DFT results

Crystal & Case & Method & Remark & Thermochemical threshold energy at 0 K [eV] \\
\hline
the gas-phase dissociative ionization e⁻ + InCl2(Me-amd) → InCl2 + Me-amd⁺ (rearranged) + 2 e⁻ & Me-amd: N,N'-dimethylacetamidinato & B2GP-PLYP-D3(BJ)//ωB97X-D3(BJ) & not checked against measurements & 11.76 \\
the gas-phase ion-pair formation e⁻ + GeMeCl → GeMe⁺ + Cl⁻ + e⁻ & - & CCSD(T)//ωB97X-D3(BJ) & not checked against measurements & 7.61 \\
electron-attachment-induced fragmentation of vapor-phase POCl into PCl⁻ and neutral O & - & B2GP-PLYP-D3(BJ)//ωB97X-D3(BJ) & not checked against measurements & 5.36 \\
the gas-phase ion-pair formation e⁻ + AlMe2(CH2Ph) → AlMe(CH2Ph)⁺ (rearranged) + CH3⁻ + e⁻ & - & ωB97M-V//ωB97X-D3(BJ) & not checked against measurements & 9.19 \\
gas-phase dissociative ionization e⁻ + WOCl4(NCMe) → WOCl3(NCMe) + Cl⁺ + 2 e⁻ & NCMe: acetonitrile & PBE0-D3(BJ)//ωB97X-D3(BJ) & not checked against measurements & 15.49 \\
dissociative electron capture by gaseous SnCl₂(AsH₃) to give SnCl(AsH₃) + Cl⁻ & - & B2GP-PLYP-D3(BJ)//ωB97X-D3(BJ) & not checked against measurements & 0.44 \\
the gas-phase ion-pair formation e⁻ + Ti(NH2)3 → Ti(NH2)2⁺ + NH2⁻ + e⁻ & - & CCSD(T)//ωB97X-D3(BJ) & not checked against measurements & 9.92 \\
gas-phase dissociative ionization e⁻ + SiH(OEt)3 → SiH(OEt)2⁺ + OEt + 2 e⁻ & - & r2SCAN-D4//ωB97X-D3(BJ) & not checked against measurements; a structure keeps a stray imaginary mode & 11.14 \\
dissociative electron capture by gaseous TaCl₄(NH₂) to give TaCl₃(NH₂) + Cl⁻ & - & B2GP-PLYP-D3(BJ)//ωB97X-D3(BJ) & not checked against measurements & 0.51 \\
electron-attachment-induced fragmentation of vapor-phase SnFBr into SnBr⁻ and neutral F & - & PBE0-D3(BJ)//ωB97X-D3(BJ) & not checked against measurements & 3.47 \\
dissociative electron capture by gaseous IrCl(CO)₃ to give Ir(CO)₃ + Cl⁻ & - & B2GP-PLYP-D3(BJ)//ωB97X-D3(BJ) & not checked against measurements & 0.47 \\
dissociative electron capture by gaseous SeHI to give SeH + I⁻ & - & ωB97M-V//ωB97X-D3(BJ) & not checked against measurements & -1.33 \\
the gas-phase ion-pair formation e⁻ + SiOCl → SiCl⁺ + O⁻ + e⁻ & - & PBE0-D3(BJ)//ωB97X-D3(BJ) & not checked against measurements & 11.57 \\
the gas-phase dissociative electron attachment e⁻ + Al(iBu)Cl2 → AlCl2⁻ + iBu & - & ωB97M-V//ωB97X-D3(BJ) & not checked against measurements & 1.09 \\
gas-phase dissociative ionization e⁻ + InH3(py) → InH2(py)⁺ + H + 2 e⁻ & py: pyridine & CCSD(T)//ωB97X-D3(BJ) & not checked against measurements & 8.35 \\
gas-phase dissociative ionization e⁻ + GeH3(OMe) → GeH3⁺ + OCH3 + 2 e⁻ & - & ωB97M-V//ωB97X-D3(BJ) & not checked against measurements & 11.53 \\
gas-phase dissociative ionization e⁻ + GaMe2(OH2) → GaMe2 + H2O⁺ + 2 e⁻ & - & ωB97M-V//ωB97X-D3(BJ) & not checked against measurements & 12.77 \\
ionizing collision of an electron with a free ZrF(OH)₃ molecule producing Zr(OH)₃ + F⁺ + 2e & - & ωB97M-V//ωB97X-D3(BJ) & not checked against measurements & 24.12 \\
gas-phase dissociative ionization e⁻ + Ta(NEt)F3 → TaF3 + NEt⁺ (rearranged) + 2 e⁻ & - & B2GP-PLYP-D3(BJ)//ωB97X-D3(BJ) & not checked against measurements & 12.93 \\
the gas-phase dissociative ionization e⁻ + HCOOMe → CH2OCHO + H⁺ + 2 e⁻ & parent molecule: methyl formate & ωB97M-V//ωB97X-D3(BJ) & - & 17.65 \\
electron-induced heterolysis WO(NH₂)₂ → WO(NH₂)⁺ + NH₂⁻ in the gas phase & - & PBE0-D3(BJ)//ωB97X-D3(BJ) & not checked against measurements; a ground state's spin is unsure & 11.56 \\
gas-phase dissociative electron attachment e⁻ + YH(OEt)2 → YH(OEt)⁻ + OEt & - & PBE0-D3(BJ)//ωB97X-D3(BJ) & not checked against measurements; a structure keeps a stray imaginary mode & 3.95 \\
capture of a free electron by vapor-phase Pt(CO)₂ with dissociation to Pt(CO)⁻ + CO & - & CCSD(T)//ωB97X-D3(BJ) & not checked against measurements & 0.80 \\
gas-phase ion-pair formation e⁻ + HfCl2(OiPr) → HfCl(OiPr)⁺ + Cl⁻ + e⁻ & - & ωB97M-V//ωB97X-D3(BJ) & not checked against measurements & 8.27 \\
the gas-phase dissociative electron attachment e⁻ + PH2(OiPr) → PH(OiPr)⁻ + H & - & CCSD(T)//ωB97X-D3(BJ) & not checked against measurements & 2.41 \\
gas-phase dissociative ionization e⁻ + Te(vinyl)2 → Te(vinyl) + C2H3⁺ + 2 e⁻ & - & r2SCAN-D4//ωB97X-D3(BJ) & not checked against measurements & 11.18 \\
capture of a free electron by vapor-phase Fe(CO)(NO) with dissociation to Fe(NO)⁻ + CO & - & CCSD(T)//ωB97X-D3(BJ) & not checked against measurements; some of this molecule's thresholds have a large triples correction & 0.10 \\
gas-phase dissociative ionization e⁻ + VMe2 → VMe + CH3⁺ + 2 e⁻ & - & B2GP-PLYP-D3(BJ)//ωB97X-D3(BJ) & not checked against measurements & 12.16 \\
gas-phase dissociative electron attachment e⁻ + BH(NMe2)2 → B(NMe2)2 + H⁻ & - & CCSD(T)//ωB97X-D3(BJ) & not checked against measurements & 3.78 \\
the gas-phase ion-pair formation e⁻ + InMe(hfac) → In(hfac)⁻ + CH3⁺ + e⁻ & hfac: hexafluoroacetylacetonato & r2SCAN-D4//ωB97X-D3(BJ) & not checked against measurements & 9.10 \\
the gas-phase dissociative ionization e⁻ + FeOCl → FeCl⁺ + O + 2 e⁻ & - & ωB97M-V//ωB97X-D3(BJ) & not checked against measurements; unsure, as CCSD(T) disagrees; a ground state's spin is unsure & 12.25 \\
gas-phase dissociative electron capture by Cu(O₂CH)₂ to give O₂CH and the rearranged Cu(O₂CH)⁻ anion & - & PBE0-D3(BJ)//ωB97X-D3(BJ) & not checked against measurements & 2.26 \\